First-principles data

## α-cristobalite SiO2(101) with 4.9 single silanols per nm², etch step (*O)3HfF + HF(g) + H2O(g) → (*O)2HfF2···*OH + H2O(g) (HF adding across the Hf-O back bond, with H2O as the proton's relay; Hf in place of the reacting Si atom), 1.63 nm² cell
RPBE//r²SCAN+rVV10 results
remark: not checked against measurements
energy of the separated products relative to the separated reactants: -0.52 eV
ΔEr for the most favorable site identified (isolated reactants → isolated products): -0.91 eV
ΔE_rxn from isolated reactants to adsorbed products (before desorption): -1.02 eV

## reduced-density amorphous InGaZnO₄ (ρ = 5.53 g cm⁻³), O atom (bonded to 3 In and 1 Zn; 3.12 Å from the defect) at interstitial H (charge -1; as a hydroxyl; nearest metals In at 2.5 Å, Ga at 2.6 Å, In at 2.8 Å, In at 2.8 Å and Zn at 2.9 Å)
DFT (r2SCAN) results
remark: not checked against measurements; a learned potential made the glass; it may ionize in a larger cell; metals trap two of the electrons, and in HSE06 such forms are almost never as stable as charge +1; without the cell's charged background, about 0.2 eV higher per unit of positive charge; with the core hole its sign may differ
initial-state O 1s core-level binding energy shift relative to the O average in the defect-free film: 0.05 eV
initial-state O 1s core-level binding energy shift relative to the same atom in the defect-free structure: 0.05 eV